Calculated properties

Formula; Case; Theory; Remark; Reaction enthalpy at 298 K [eV]
reaction Rh(C2H4)2(acac)(g) + 9/2 CH3CH(CH3)OH(g) → Rh(s) + Hacac(g) + 9/2 CH3C(CH3)O(g) + 4 CH4(g); Hacac: acetylacetone (enol), acac: acetylacetonate; ωB97M-V with measured sublimation enthalpies; this method missed its lab check; -2.25